| compound | system | theory | remark | result |
|---|---|---|---|---|
| bilayer of GaSe-type GaInSe2 (Se-In-Ga-Se from the bottom) on SnSe2 in AbC AbbA stacking | bottom-up stacking notation, uppercase anions, strained into a commensurate 1×1 cell | HSE06-D3(BJ) on r2SCAN+rVV10 geometries | not checked against measurements | electrostatic potential difference (vacuum above minus vacuum below) 311.1 mV |
| monoclinic zirconia | S substitutional on O (S(O)), charge +1, spin 1/2, on the O site with 3 Zr at a mean 2.09 Å, about C1 symmetry, nucleus: O with 3 Zr at 2.07 to 2.17 Å, 3.03 Å from the atom with the most spin | r2SCAN on HSE06 geometries | this charge is never the stable one | electric quadrupole interaction constant eQV_zz/h of O-17 1.42 MHz; Voronoi atomic spin population ρ 0.027 electrons |